DFT results

DFT (PBEsol) gives a neutral N vacancy (4-fold site) in BiTaN2S [P-6m2] (30-atom cell, from the pure elements) a formation energy of 0.35 eV. DFT (PBEsol) predicts that neutral antisite Cd on the Hg sublattice (Cd_Hg) in CdHgTe2 [R3m] (28-atom host supercell, chemical potentials taken from the elemental phases) has a formation energy of -0.45 eV. PW91 predicts that a neutral Si vacancy (next to 4 Ge) in SnSi2CGe2 [P3m1] (24-atom cell, from the pure elements) (remark: doubtful: it includes the strain energy of another functional's geometry) has a formation energy of 1.60 eV. optB88-vdW predicts that a neutral C monovacancy (V_C) in Hf2Ti2CN3 [R-3m] (32-atom host supercell, chemical potentials taken from the elemental phases) (remark: doubtful: it includes the strain energy of another functional's geometry) has a formation energy of 1.63 eV. rev-vdW-DF2 gives a neutral Mo monovacancy (V_Mo) (next to 1 Se and 5 Te) in MoSeTe [Cm] (24-atom host supercell, chemical potentials taken from the elemental phases) a formation energy of 3.01 eV. DFT (r2SCAN) predicts that a neutral P monovacancy (V_P) in In2NP [R3m] (28-atom host supercell, chemical potentials taken from the elemental phases) has a formation energy of 0.68 eV. WC gives a neutral Cu interstitial (Cu_i) in rock-salt CaTe [Fm-3m] (tellurium-rich, 32 atoms/cell) (remark: doubtful: it includes the strain energy of another functional's geometry) a formation energy of 1.46 eV. r2SCAN+D3(BJ) predicts that a neutral Sb self-interstitial (Sb_i) in pyrite-type PtSb2 (antimony-rich, 48 atoms/cell) (remark: doubtful: it includes the strain energy of another functional's geometry) has a formation energy of 4.22 eV. PBE+D3 gives a neutral Te monovacancy (V_Te) in rock-salt GaTe (gallium-rich, 32 atoms/cell) (remark: doubtful: it includes the strain energy of another functional's geometry) a formation energy of 1.40 eV. PET-OMat-S+D3(BJ) (machine-learned potential) gives a neutral S monovacancy (V_S) in Sn2SSe3 [P3m1] (24-atom host supercell, chemical potentials taken from the elemental phases) a formation energy of 1.62 eV. DFT (PBEsol) predicts that a neutral Mn monovacancy (V_Mn) (site 1 of 2) in MgMn3Te4 [P-4m2] (32-atom host supercell, chemical potentials taken from the elemental phases) has a formation energy of 1.13 eV. DFT (PBEsol) gives neutral antisite Sb on the Al sublattice (Sb_Al) (next to 1 As and 3 Sb) in Al2AsSb [P3m1] (36-atom host supercell, chemical potentials taken from the elemental phases) a formation energy of 1.80 eV.